DFT results

Ag2F8FeRb [No. 2] by r2SCAN+U → hole mass (at 3° from [1−10]) 1.4 m_e, hole mass (at 6° from [110]) 13 m_e